First-principles data

When a tellurium dopant on an arsenic site in zinc-blende indium monoarsenide (in the q = +1 charge state) is calculated with DFT-r2SCAN (remark: the host's gap nearly or wholly closes in this functional), the Te self-force constant (same in all directions) is 6.6 eV/Å².